Task: estimate the r²SCAN+rVV10//rev-vdW-DF2 result for the reaction of adsorbed Ru(CH<sub>3</sub>CH(CH<sub>2</sub>)CH<sub>3</sub>)Cl(CO)<sub>3</sub> with adsorbed H to give adsorbed RuCl(CO)<sub>3</sub> and CH<sub>3</sub>CH(CH<sub>3</sub>)CH<sub>3</sub> on Al-terminated RuAl(100) (remark: this method puts whole depositions too far uphill).
Answer: energy change of the surface reaction, each species adsorbed on its own -1.08 eV

Q: What does HSE06 on r²SCAN geometries give for an O atom (neighbours Ga at 1.89 Å (which has 4 O), Ga at 1.89 Å (4 O), Ga at 1.94 Å (3 O); 3.2 Å from the defect) at an O vacancy holding one H (charge 0; as H on metal; the missing O was bonded to 1 In and 2 Ga; nearest metals Ga at 1.8 Å, Ga at 2.0 Å, In at 2.1 Å, Ga at 3.6 Å and Ga at 3.6 Å) in amorphous In-Ga oxide (In:Ga = 1:5) (remark: a learned potential made the glass; it may ionize in a larger cell; this form is never the stable one in HSE06)?
A: The atomic s spin population ρ<sub>s</sub> in the PAW sphere is 0.011 electrons and the p-projected spin density integrated over the atomic PAW sphere is 0.036 electrons.

Task: estimate the rev-vdW-DF2 result for the band of the Si-O stretch of OH bonded to Si (mixed with the motion of the slab's own bonds; bend of OH bonded to Si; the higher in wavenumber of 2 such; one mode per cell) at the reacting site before the step O-MoCl4* + H2O → O-MoCl3(OH)* + HCl (earlier: MoCl5 binds at O-H and loses Cl as HCl) on OH-terminated α-cristobalite SiO<sub>2</sub>(101) with 4.9 single Si-OH groups per nm² (1.6 nm² per periodic cell) (remark: such values missed their lab check in r2SCAN+rVV10).
Answer: ω<sub>harm</sub> 941 cm⁻¹

Q: What does RPBE//r²SCAN+rVV10 give for a neutral Ge atom on Ga's site in clean (11-20)-oriented GaN surface (in-plane supercell area 1.14 nm²) (remark: r2SCAN+rVV10 missed its lab check; the reference has a trapped carrier, so it depends on that one's depth)?
A: The segregation energy from the fifth atomic layer to the top atomic layer (negative if favourable) is -1.17 eV, the segregation energy from the fifth atomic layer to the second atomic layer (negative if favourable) is -0.51 eV, the segregation energy E<sub>seg</sub> in the third atomic layer relative to the fifth (negative if favourable) is -0.34 eV and the segregation energy from the fifth atomic layer to the fourth atomic layer (negative if favourable) is -0.13 eV.

Task: estimate the HSE06 on r²SCAN geometries result for an O atom (neighbours Ga at 1.86 Å (which has 4 O), In at 2.16 Å (5 O), Zn at 2.18 Å (4 O), In at 2.18 Å (4 O); 2.62 Å from the defect) at an O vacancy holding one H (charge +1; as H on metal; the missing O was bonded to 2 In and 1 Zn; nearest metals Zn at 1.9 Å, In at 2.1 Å, In at 2.3 Å, Ga at 3.2 Å and Ga at 3.3 Å) in amorphous InGaZnO<sub>4</sub> quenched at 270 K/ps (remark: such values missed their lab check; a learned potential made the glass).
Answer: ¹⁷O quadrupole coupling constant (C_Q) 3.04 MHz and EFG asymmetry parameter η 0.51

Q: What does DD-PBE0 on HSE06 geometries give for interstitial O in rutile SnO2 (P42/mnm) (charge +1, spin 1/2, about C1 symmetry, nucleus: Sn with 6 O at 1.96 to 2.10 Å, 2.09 Å from the atom with the most spin)?
A: The net spin within the atom's Voronoi cell is 0.000 electrons.

Task: estimate the PBEsol ΔSCF on r²SCAN+rVV10 geometries result for an In atom (in CH3In; bonded to C, and to 2 Ge of the surface) of reacted InMe3 (split into CH3In (on Ge) and 2 × CH3 (on Si)) on Si<sub>0.5</sub>Ge<sub>0.5</sub>(100)(2×1) surface with one hydrogen atom bonded to each end of every dimer (adsorbed at an areal density of 0.82/nm²) (remark: its lab check passed, but had no case like this; one random arrangement of the alloy; its calibration, in a metal, may not carry over; other products may be lower).
Answer: BE(In 3d5/2) relative to E<sub>vac</sub> of the surface prior to adsorption (single-line experimental calibration) 449.20 eV

Task: estimate the harmonic transition-state theory on RPBE//rev-vdW-DF2 result for the surface reaction cyclo[C(CH<sub>2</sub>CH<sub>3</sub>)(O)CHCCHCH](ads) → cyclo[C(CH<sub>2</sub>CH<sub>3</sub>)(O)CCCHCH](ads) + H(ads) on Rh(211).
Answer: log₁₀ of the forward rate constant k<sub>f</sub> (s⁻¹) at 200 °C 10.2, log₁₀ of the forward rate constant k<sub>f</sub> (s⁻¹) at 300 °C 10.8, log₁₀ of the forward rate constant k<sub>f</sub> (s⁻¹) at 400 °C 11.3 and log₁₀(k_−1/s⁻¹), reverse step, per site with θ = 1 for each reacting adsorbate, T = 300 °C 7.6

Task: estimate the transition-state theory with Eckart tunneling on PBE0-D3(BJ)//ωB97X-D3(BJ) result for the gas-phase reaction H2O + SiF(OSiH3)3 → HF + Si(OH)(OSiH3)3 (second reactant: a molecular model of a fluoride; surface modeled: silica) (remark: not checked against measurements).
Answer: log₁₀ of the rate coefficient in cm³ molecule⁻¹ s⁻¹ at 100 °C in the high-pressure limit -29.2, log₁₀ of the rate coefficient in cm³ molecule⁻¹ s⁻¹ at 200 °C in the high-pressure limit -26.0, log₁₀ of the rate coefficient in cm³ molecule⁻¹ s⁻¹ at 300 °C in the high-pressure limit -23.9 and log₁₀ of the rate coefficient in cm³ molecule⁻¹ s⁻¹ at 400 °C in the high-pressure limit -22.3

Task: estimate the DD-r²SCAN result for a vacant Si site in 4H-silicon carbide (ground-state structure at each charge state q) (remark: not checked against measurements).
Answer: lowest principal value of the force dipole tensor at defect charge q = -1, Fermi level at the top of the valence band (positive when it dilates the crystal) 2.3 eV, elastic dipole tensor, middle principal component, q = -1, E<sub>F</sub> at VBM, positive if the defect expands the lattice 2.3 eV and P<sub>max</sub>(q = -1, E<sub>F</sub> = E<sub>VBM</sub>), largest eigenvalue of the elastic dipole tensor (positive = expansion) 6.2 eV

Q: What does r2SCAN give for Os replacing Hf in monoclinic hafnium oxide (P2<sub>1</sub>/c, no. 14) (net spin moment: 3 μB for charge +1, 2 μB for charge 0) (remark: the host also self-traps holes; such energies were too low in their lab check)?
A: The vertical optical emission energy, defect to valence band, charge 0 before capture is 1.34 eV and the vertical photoionization energy for hole emission from charge state +1 is 2.86 eV.

Q: What does PBE0-D3(BJ) give for gaseous [InH2(vinyl)]2?
A: The shortest In–H bond distance between the central atom and a ligand is 1.709 Å, the longest In-H bond length, centre to ligand is 1.968 Å, the R(In-C), central atom-ligand is 2.130 Å, the central In atomic charge from intrinsic atomic orbitals is 0.62 e, the net Bader charge on the In center is 1.17 e and the d(M···M), M = central atom is 2.951 Å.

Task: estimate the optB88-vdW//rev-vdW-DF2 result for the surface reaction cyclo[C(CH<sub>2</sub>CH<sub>3</sub>)CH<sub>2</sub>CH<sub>2</sub>CHCHCH](ads) → cyclo[C(CH<sub>2</sub>CH<sub>3</sub>)CH<sub>2</sub>CHCHCHCH](ads) + H(ads) on Ru(10-11) (remark: the same calculation in rev-vdW-DF2 missed its lab check).
Answer: activation energy from the adsorbed reactant 0.01 eV and apparent activation barrier, referenced to the gas-phase reactant -2.65 eV

Q: What does r²SCAN+rVV10 give for the reaction Si-N + H2O → Si-OH + H-N of one molecule with one Si-N bond in amorphous-phase Si<sub>2</sub>N<sub>2</sub>O (minimum over the sampled bonds of this type) (remark: barely checked against measurements; a learned potential made the glass; probably about 0.2 eV too low, to judge by coupled cluster on molecules)?
A: The energy of the transition state with respect to the separated reactants (free molecule and glass) is -0.06 eV.

Task: estimate the a mean-field microkinetic model on rev-vdW-DF2 (worse than guessing on published processes) result for thermal ALD of NiSi<sub>2</sub> on its own Si-terminated (111) face with [NiCl<sub>2</sub>(tmeda)] in the first half-cycle and SiH<sub>3</sub>N(CH<sub>3</sub>)<sub>2</sub> in the second (doses: 10 Pa for 2 s then 100 Pa for 10 s, with 5 s purges, tmeda: tetramethylethylenediamine) (remark: this model missed its lab check; growth from the precursor alone may be false; the model has no sink for the precursor's carbon, so any that stays limits growth; some by-products' volatility is assumed; saturation is unsure, as dense layers rebuild the surface; self-limited growth; the amount may depend on the film's assumed reach).
Answer: net per-cycle Ni growth at 200 °C 18 atoms/nm², net per-cycle Si growth at 200 °C 36 atoms/nm², net per-cycle Ni growth at 300 °C 22 atoms/nm², net per-cycle Si growth at 300 °C 45 atoms/nm², net per-cycle Ni growth at 400 °C 29 atoms/nm² and net per-cycle Si growth at 400 °C 59 atoms/nm²

Q: What does PBE0-D3(BJ)//ωB97X-D3(BJ) give for the gas-phase dissociative ionization e⁻ + SnMe2(CF3) → SnMe2 + CF3⁺ + 2 e⁻ (remark: not checked against measurements)?
A: The 0 K thermochemical threshold energy is 10.75 eV.